Calculated properties

tetragonal gadolinium orthovanadate in I4$_{1}$/amd, #141 / vdW-DF2 / unit-cell parameter a 7.354 angstrom / unit-cell parameter c 6.508 angstrom [measured: a = 7.18, c = 6.3 Å (ZrSiO4 type)]